With r²SCAN, we obtain for O interstitial defect in a low-density amorphous InGaZnO4 network (5.53 g cm⁻³) (at a site where it rests at charge 0 as a peroxide ion, with O bonded to Zn at 2.00 Å, Ga at 2.05 Å, In at 2.38 Å, and O bonded to Zn at 1.97 Å, Zn at 2.11 Å) (remark: a learned potential made the glass; not checked against measurements, and a related check on crystals missed; a single hole may be bound too weakly; one site in one model; includes a lasting rearrangement of the glass) a (0/−1) thermodynamic transition level below the conduction band edge of 1.32 eV, a (−1/−2) thermodynamic transition level below the conduction band edge of 0.57 eV, a (0/−1) thermodynamic transition level above the valence band edge of 0.13 eV and a (−1/−2) thermodynamic transition level above the valence band edge of 0.89 eV.